Computed values

ordered CuS₀.₇₅Se₀.₂₅ [P3m1, no. 156] | MACE-MPA-0 (machine-learned potential) | arithmetic mean of the Voigt and Reuss shear moduli 19.55 GPa | polycrystalline Young's modulus (Hill) 53.69 GPa | elastic modulus C11 96.00 GPa | elastic modulus C12 60.72 GPa | elastic modulus C13 51.73 GPa | elastic modulus C33 116.1 GPa